First-principles data

[r²SCAN] Mn2Pd5Zn (space group Pbam), (041) surface: surface energy = 1.6 J/m2
[r²SCAN] Na2Pt4Sb3 (space group Cmce), (010) slab: surface energy = 0.7 J/m2
[r2SCAN+rVV10] ZnBeTe2 (space group I-42d), (110) surface: surface energy = 0.5 J/m2
[r²SCAN] TaMnPd6 (space group P4/mmm), (111) slab: surface energy = 2.0 J/m2
[r²SCAN] CdSnGeAsP (space group P1), (001) slab, a different cut: surface energy = 0.8 J/m2
[r²SCAN] CeCr2Si2C (space group P4/mmm), (113) surface: surface energy = 1.7 J/m2
[r²SCAN] ZrTi2Ni (space group Cmcm), (132) slab, NM calculation: surface energy = 2.2 J/m2
[r²SCAN] Sc6Co2H (space group P2_1/c), (102) slab, NM calculation: surface energy = 1.3 J/m2
[r2SCAN+D4] BiScS3 (space group P2_1/m), (001) slab: surface energy = 0.1 J/m2
[r²SCAN] Sc4HfN4 (space group R-3m), (10-17) slab: surface energy = 1.6 J/m2
[r2SCAN+U] tetragonal SrTiO3, (100) slab: surface energy = 1.2 J/m2
[r²SCAN] LiSc3Ru2 (space group P-3m1), (0001) slab: surface energy = 1.1 J/m2
[r²SCAN] Sc2RuIn (space group Fm-3m), (331) slab: surface energy = 1.4 J/m2
[r²SCAN] MnAuSn (space group F-43m), (100) surface: surface energy = 1.0 J/m2
[r²SCAN] FeSi4P4 (space group P1), (100) slab, NM calculation: surface energy = 1.4 J/m2
[r2SCAN+rVV10] Zr3O3N2 (space group Cmcm), (110) slab: surface energy = 1.3 J/m2